{"formula": "Pt4SSe7", "case": "vanadium on the Pt site (site 1 of 3) in a sheet, substituted fraction x = 1/8", "xc": "r2SCAN+rVV10", "net spin moment of the cell [μB]": 1, "largest spin moment on one atom [μB]": 1.117}
{"formula": "hexagonal CuAl", "sg": "P-6m2", "case": "(11-20) surface plane, 4.1 Å thick film", "xc": "PBEsol", "work function [eV]": 4.37}